Within PBEsol (partly with r2SCAN force constants) + T-matrix and Boltzmann transport, $\mathrm{Li_{In}}$ in c-diindium trioxide (C2-symmetric In site, q = +1, 1 unpaired electron(s), no free-carrier scattering) (remark: the same calculation in r2SCAN missed its lab check on dopants that give free carriers; the defect's scattering is probably a little low; leaves out scattering by the defect's spin or reorientation; rough, as it's largely extrapolated to long waves) is found to have a lattice thermal conductivity at 300 K for a defect concentration of 1 × 10²¹ cm⁻³ of 4.46 W m-1 K-1.